Simulation summary

formula & case & method & remark & energetically favoured charge state with E$_{F}$ at the top of the Si$_{0.75}$Ge$_{0.25}$ valence band [e] & most stable defect charge when the Fermi energy is at the bottom of the Si$_{0.75}$Ge$_{0.25}$ conduction band [e] \\
\hline
interstitial hydrogen near the interface of a pseudomorphic Si$_{0.75}$Ge$_{0.25}$ layer on Si(001) & in Si$_{0.75}$Ge$_{0.25}$, 1.3 Å from interface 1, bonds to 2 Si in charge state +1, to 1 Si in charge state -1 & HSE06 & one site in one model; shallow levels aren't counted; its depth differs with its charge & 1 & -1 \\
H_i near the SiO$_{2}$/Si$_{0.75}$Ge$_{0.25}$(001) interface, Si$_{0.75}$Ge$_{0.25}$ coherently strained to Si & in Si$_{0.75}$Ge$_{0.25}$, 3.9 Å from interface 2, bonds to 2 Si in charge state +1, to 1 Si in charge state -1 & HISS & one site in one model; shallow levels aren't counted & 1 & -1 \\
interstitial hydrogen near the interface of a HfO$_{2}$/SiO$_{2}$ stack on Si$_{0.75}$Ge$_{0.25}$(001) strained to the Si lattice & 0.6 Å into the amorphous SiO2 from interface 4, the lower (001) face of Si0.75Ge0.25 against SiO2, bonded to 2 Si at charge +1, bonded to 1 Si at charge -1 & HSE06 & one site in one model; shallow levels aren't counted; a lower state of another sort isn't counted; its depth differs with its charge & 1 & -1 \\